DFT results

PET-OMAD-S (machine-learned potential) gives a (010)-oriented surface of orthorhombic Ba3Al2Si2 [Immm, no. 71] (7.7 Å film) a surface energy σ of 0.66 J/m².